According to PBE, the lead strontium tin oxide PbSrSn₂O₆ (space group P4/mmm) has a G_Hill of 83.75 GPa, a Young's modulus (Voigt–Reuss–Hill average) of 210.5 GPa and a relative total energy (I-42m phase taken as zero) of 34.92 meV atom⁻¹.